r²SCAN predicts that Pd6YP4 in P-6m2 has an average volume per atom of 15.5 Å³/atom.

HSE gives C12H12N2O2 in C2/c a computed energy gap of 3.62 eV.

r²SCAN gives Fe4NdB4 in P42/n a highest spin magnetic moment μ_spin in any atom-centred sphere with 4f moments left out of 1.82 μ_B and a relative energy of the lowest-lying non-altermagnetic spin structure (lowest altermagnet taken as zero) of -81 meV per magnetic atom.

r²SCAN+rVV10 predicts that C11H15N3O3 in P21 has a shear modulus G of 4.2 GPa, an elastic modulus of 11.3 GPa, a Poisson ratio of 0.34, a crystallographic density D_x of 1.43 g/cm³, a bulk modulus of 11.5 GPa and a universal anisotropy index (5G_V/G_R + K_V/K_R − 6) of 4.9.